First-principles data

1. LiBaGe2 in Pnma, r2SCAN structure, axes b < a < c: DFT-PBEsol ballistic conductance per unit area across the (001) plane 0.0759 ×10¹⁵ S/m², ballistic conductance per unit area across the (100) plane 0.278 ×10¹⁵ S/m², ballistic conductance per unit area across the (010) plane 0.244 ×10¹⁵ S/m², ballistic conductance per unit area across the (110) plane 0.241 ×10¹⁵ S/m², ballistic conductance per unit area across the (101) plane 0.237 ×10¹⁵ S/m², ballistic conductance per unit area across the (011) plane 0.229 ×10¹⁵ S/m²
2. LaMg₂Ni in Cmcm, relaxed using the r2SCAN functional, a the shortest axis and b the longest: DFT-r2SCAN ballistic conductance per unit area across the (111) plane 0.449 ×10¹⁵ S/m²
3. CuS2 in Pnnm, r2SCAN structure, axes c < a < b: DFT-HSE06 ballistic conductance per unit area across the (001) plane 0.584 ×10¹⁵ S/m², ballistic conductance per unit area across the (100) plane 0.710 ×10¹⁵ S/m², ballistic conductance per unit area across the (010) plane 0.491 ×10¹⁵ S/m², ballistic conductance per unit area across the (110) plane 0.663 ×10¹⁵ S/m², ballistic conductance per unit area across the (101) plane 0.615 ×10¹⁵ S/m², ballistic conductance per unit area across the (011) plane 0.586 ×10¹⁵ S/m²
4. Sc2RuIn in P4/mmm: RPBE (remark: not checked against measurements) ballistic conductance per unit area across the (001) plane 0.478 ×10¹⁵ S/m², ballistic conductance per unit area across the (100) plane 0.304 ×10¹⁵ S/m², ballistic conductance per unit area across the (110) plane 0.349 ×10¹⁵ S/m², ballistic conductance per unit area across the (101) plane 0.380 ×10¹⁵ S/m², ballistic conductance per unit area across the (111) plane 0.388 ×10¹⁵ S/m², direction-averaged specific Sharvin conductance 0.417 ×10¹⁵ S/m²
5. FeB-type YNi in Pnma, r2SCAN-relaxed structure, b < c < a: r2SCAN+SOC ballistic conductance per unit area across the (001) plane 0.352 ×10¹⁵ S/m², ballistic conductance per unit area across the (100) plane 0.495 ×10¹⁵ S/m², ballistic conductance per unit area across the (010) plane 0.554 ×10¹⁵ S/m², ballistic conductance per unit area across the (110) plane 0.570 ×10¹⁵ S/m², ballistic conductance per unit area across the (101) plane 0.424 ×10¹⁵ S/m², ballistic conductance per unit area across the (011) plane 0.489 ×10¹⁵ S/m²
6. YAu3 in Pmmn, r2SCAN structure, axes a < c < b: DFT-r2SCAN ballistic conductance per unit area across the (001) plane 0.378 ×10¹⁵ S/m², ballistic conductance per unit area across the (100) plane 0.440 ×10¹⁵ S/m², ballistic conductance per unit area across the (010) plane 0.492 ×10¹⁵ S/m², ballistic conductance per unit area across the (110) plane 0.462 ×10¹⁵ S/m², ballistic conductance per unit area across the (101) plane 0.431 ×10¹⁵ S/m², ballistic conductance per unit area across the (011) plane 0.450 ×10¹⁵ S/m²
7. TiCuGe in Pnma, r²SCAN geometry, b < a < c setting: r2SCAN+SOC ballistic conductance per unit area across the (001) plane 0.321 ×10¹⁵ S/m², ballistic conductance per unit area across the (100) plane 0.472 ×10¹⁵ S/m², ballistic conductance per unit area across the (010) plane 0.332 ×10¹⁵ S/m², ballistic conductance per unit area across the (110) plane 0.366 ×10¹⁵ S/m², ballistic conductance per unit area across the (101) plane 0.438 ×10¹⁵ S/m², ballistic conductance per unit area across the (011) plane 0.331 ×10¹⁵ S/m²
8. AuGa in Pnma, r²SCAN geometry, b < a < c setting: r2SCAN+SOC ballistic conductance per unit area across the (111) plane 0.555 ×10¹⁵ S/m²
9. TaNiB₂ in Pnma, r²SCAN geometry, b < a < c setting: DFT-PBEsol ballistic conductance per unit area across the (001) plane 0.190 ×10¹⁵ S/m², ballistic conductance per unit area across the (100) plane 0.434 ×10¹⁵ S/m², ballistic conductance per unit area across the (010) plane 0.367 ×10¹⁵ S/m², ballistic conductance per unit area across the (110) plane 0.358 ×10¹⁵ S/m², ballistic conductance per unit area across the (101) plane 0.371 ×10¹⁵ S/m², ballistic conductance per unit area across the (011) plane 0.350 ×10¹⁵ S/m²
10. aluminum diboride in P6/mmm: DFT-HSE06 (remark: not checked against measurements) ballistic conductance per unit area across the (0001) plane 0.995 ×10¹⁵ S/m², ballistic conductance per unit area across the (101̄0) plane 0.751 ×10¹⁵ S/m², ballistic conductance per unit area across the (112̄0) plane 0.713 ×10¹⁵ S/m², ballistic conductance per unit area across the (101̄1) plane 0.815 ×10¹⁵ S/m², direction-averaged specific Sharvin conductance 0.814 ×10¹⁵ S/m²
11. ScPtGe in Pnma, r²SCAN geometry, b < a < c setting: LAK ballistic conductance per unit area across the (001) plane 0.290 ×10¹⁵ S/m², ballistic conductance per unit area across the (100) plane 0.380 ×10¹⁵ S/m², ballistic conductance per unit area across the (010) plane 0.564 ×10¹⁵ S/m², ballistic conductance per unit area across the (110) plane 0.506 ×10¹⁵ S/m², ballistic conductance per unit area across the (101) plane 0.352 ×10¹⁵ S/m², ballistic conductance per unit area across the (011) plane 0.519 ×10¹⁵ S/m²
12. Pd3In in Pm-3m: RPBE (remark: not checked against measurements) ballistic conductance per unit area across the (001) plane 0.707 ×10¹⁵ S/m², ballistic conductance per unit area across the (110) plane 0.728 ×10¹⁵ S/m², ballistic conductance per unit area across the (111) plane 0.730 ×10¹⁵ S/m², direction-averaged specific Sharvin conductance 0.721 ×10¹⁵ S/m²
13. YPt₂Si₂ in I4/mmm, r2SCAN-relaxed structure: DFT-r2SCAN ballistic conductance per unit area across the (001) plane 0.731 ×10¹⁵ S/m², ballistic conductance per unit area across the (100) plane 0.617 ×10¹⁵ S/m², ballistic conductance per unit area across the (110) plane 0.601 ×10¹⁵ S/m², ballistic conductance per unit area across the (101) plane 0.653 ×10¹⁵ S/m², ballistic conductance per unit area across the (111) plane 0.623 ×10¹⁵ S/m²
14. Zr₂Au₂In in P4/mbm, r2SCAN-relaxed structure: DFT-PBEsol ballistic conductance per unit area across the (001) plane 0.488 ×10¹⁵ S/m², ballistic conductance per unit area across the (100) plane 0.308 ×10¹⁵ S/m², ballistic conductance per unit area across the (110) plane 0.296 ×10¹⁵ S/m², ballistic conductance per unit area across the (101) plane 0.475 ×10¹⁵ S/m², ballistic conductance per unit area across the (111) plane 0.458 ×10¹⁵ S/m²
15. Ca₂Pt₂Cd in Immm, r2SCAN-relaxed structure, a < b < c: LAK ballistic conductance per unit area across the (001) plane 0.361 ×10¹⁵ S/m², ballistic conductance per unit area across the (100) plane 0.564 ×10¹⁵ S/m², ballistic conductance per unit area across the (010) plane 0.537 ×10¹⁵ S/m², ballistic conductance per unit area across the (110) plane 0.569 ×10¹⁵ S/m², ballistic conductance per unit area across the (101) plane 0.560 ×10¹⁵ S/m², ballistic conductance per unit area across the (011) plane 0.500 ×10¹⁵ S/m²
16. Y₃Ni₄B₄C₃ in I4/mmm, r2SCAN-relaxed structure: LAK ballistic conductance per unit area across the (001) plane 0.276 ×10¹⁵ S/m², ballistic conductance per unit area across the (100) plane 0.362 ×10¹⁵ S/m², ballistic conductance per unit area across the (110) plane 0.394 ×10¹⁵ S/m², ballistic conductance per unit area across the (101) plane 0.361 ×10¹⁵ S/m², ballistic conductance per unit area across the (111) plane 0.393 ×10¹⁵ S/m²
17. Zr₆CuBi₂ in P6̄2m, r2SCAN-relaxed structure: DFT-HSE06 ballistic conductance per unit area across the (0001) plane 0.643 ×10¹⁵ S/m², ballistic conductance per unit area across the (101̄0) plane 0.202 ×10¹⁵ S/m², ballistic conductance per unit area across the (112̄0) plane 0.204 ×10¹⁵ S/m², ballistic conductance per unit area across the (101̄1) plane 0.571 ×10¹⁵ S/m²
18. h-ZrRuAs, r2SCAN-relaxed structure: r2SCAN+SOC ballistic conductance per unit area across the (0001) plane 0.704 ×10¹⁵ S/m², ballistic conductance per unit area across the (101̄0) plane 0.257 ×10¹⁵ S/m², ballistic conductance per unit area across the (112̄0) plane 0.256 ×10¹⁵ S/m², ballistic conductance per unit area across the (101̄1) plane 0.611 ×10¹⁵ S/m²
19. ZrNbP in Pnma, r2SCAN structure, axes b < a < c: r2SCAN+SOC ballistic conductance per unit area across the (111) plane 0.356 ×10¹⁵ S/m²
20. Ti₃B₄ in Immm: RPBE (remark: not checked against measurements) ballistic conductance per unit area across the (001) plane 0.404 ×10¹⁵ S/m², ballistic conductance per unit area across the (100) plane 0.712 ×10¹⁵ S/m², ballistic conductance per unit area across the (010) plane 0.417 ×10¹⁵ S/m², ballistic conductance per unit area across the (110) plane 0.611 ×10¹⁵ S/m², ballistic conductance per unit area across the (101) plane 0.702 ×10¹⁵ S/m², ballistic conductance per unit area across the (011) plane 0.420 ×10¹⁵ S/m²
21. Zr₅Sn₃ in P6₃/mcm, r2SCAN-relaxed structure: r2SCAN+SOC ballistic conductance per unit area across the (0001) plane 0.313 ×10¹⁵ S/m², ballistic conductance per unit area across the (101̄0) plane 0.210 ×10¹⁵ S/m², ballistic conductance per unit area across the (112̄0) plane 0.213 ×10¹⁵ S/m², ballistic conductance per unit area across the (101̄1) plane 0.287 ×10¹⁵ S/m²
22. YRu2P2 in I4/mmm, r2SCAN structure: DFT-PBEsol ballistic conductance per unit area across the (001) plane 0.571 ×10¹⁵ S/m², ballistic conductance per unit area across the (100) plane 0.419 ×10¹⁵ S/m², ballistic conductance per unit area across the (110) plane 0.399 ×10¹⁵ S/m², ballistic conductance per unit area across the (101) plane 0.452 ×10¹⁵ S/m², ballistic conductance per unit area across the (111) plane 0.429 ×10¹⁵ S/m²
23. rock-salt YAs in Fm-3m, r2SCAN structure: DFT-PBEsol ballistic conductance per unit area across the (001) plane 0.118 ×10¹⁵ S/m², ballistic conductance per unit area across the (110) plane 0.121 ×10¹⁵ S/m², ballistic conductance per unit area across the (111) plane 0.124 ×10¹⁵ S/m²
24. YRuB₂ in Pnma, r²SCAN geometry, b < a < c setting: r2SCAN+SOC ballistic conductance per unit area across the (001) plane 0.291 ×10¹⁵ S/m², ballistic conductance per unit area across the (100) plane 0.306 ×10¹⁵ S/m², ballistic conductance per unit area across the (010) plane 0.337 ×10¹⁵ S/m², ballistic conductance per unit area across the (110) plane 0.313 ×10¹⁵ S/m², ballistic conductance per unit area across the (101) plane 0.308 ×10¹⁵ S/m², ballistic conductance per unit area across the (011) plane 0.325 ×10¹⁵ S/m²
25. δ-Ni₅Ga₃, axes labelled so that a is shorter than b: DFT-HSE06 (remark: not checked against measurements; this method has a lower state, which isn't used) ballistic conductance per unit area across the (111) plane 0.570 ×10¹⁵ S/m², direction-averaged specific Sharvin conductance 0.577 ×10¹⁵ S/m²
26. ε-NiIn in P6/mmm, r2SCAN structure: DFT-PBEsol ballistic conductance per unit area across the (0001) plane 0.922 ×10¹⁵ S/m², ballistic conductance per unit area across the (101̄0) plane 0.340 ×10¹⁵ S/m², ballistic conductance per unit area across the (112̄0) plane 0.344 ×10¹⁵ S/m², ballistic conductance per unit area across the (101̄1) plane 0.717 ×10¹⁵ S/m²
27. Nb₃Ru₅B₂ in P4/mbm, r2SCAN-relaxed structure: DFT-r2SCAN ballistic conductance per unit area across the (001) plane 0.387 ×10¹⁵ S/m², ballistic conductance per unit area across the (100) plane 0.105 ×10¹⁵ S/m², ballistic conductance per unit area across the (110) plane 0.104 ×10¹⁵ S/m², ballistic conductance per unit area across the (101) plane 0.375 ×10¹⁵ S/m², ballistic conductance per unit area across the (111) plane 0.363 ×10¹⁵ S/m²
28. ReGa3 in P42/mnm, r2SCAN structure: DFT-HSE06 ballistic conductance per unit area across the (001) plane 0.244 ×10¹⁵ S/m², ballistic conductance per unit area across the (100) plane 0.227 ×10¹⁵ S/m², ballistic conductance per unit area across the (110) plane 0.208 ×10¹⁵ S/m², ballistic conductance per unit area across the (101) plane 0.234 ×10¹⁵ S/m², ballistic conductance per unit area across the (111) plane 0.229 ×10¹⁵ S/m²
29. nickel monosilicide in Pmmn, axes labelled so that a is shorter than b: r2SCAN+SOC (remark: not checked against measurements) ballistic conductance per unit area across the (111) plane 0.541 ×10¹⁵ S/m², direction-averaged specific Sharvin conductance 0.554 ×10¹⁵ S/m²
30. Sc4Ru7Ge6 in Im-3m, r2SCAN structure: DFT-r2SCAN ballistic conductance per unit area across the (001) plane 0.304 ×10¹⁵ S/m², ballistic conductance per unit area across the (110) plane 0.308 ×10¹⁵ S/m², ballistic conductance per unit area across the (111) plane 0.310 ×10¹⁵ S/m²
31. CaZnSi in P6₃/mmc, r2SCAN-relaxed structure: DFT-r2SCAN ballistic conductance per unit area across the (0001) plane 0.0791 ×10¹⁵ S/m², ballistic conductance per unit area across the (101̄0) plane 0.0815 ×10¹⁵ S/m², ballistic conductance per unit area across the (112̄0) plane 0.0818 ×10¹⁵ S/m², ballistic conductance per unit area across the (101̄1) plane 0.0822 ×10¹⁵ S/m²
32. hexagonal ReB2 in P63/mmc: TASK (remark: not checked against measurements) ballistic conductance per unit area across the (0001) plane 0.878 ×10¹⁵ S/m², ballistic conductance per unit area across the (101̄0) plane 0.458 ×10¹⁵ S/m², ballistic conductance per unit area across the (112̄0) plane 0.449 ×10¹⁵ S/m², ballistic conductance per unit area across the (101̄1) plane 0.570 ×10¹⁵ S/m², direction-averaged specific Sharvin conductance 0.668 ×10¹⁵ S/m²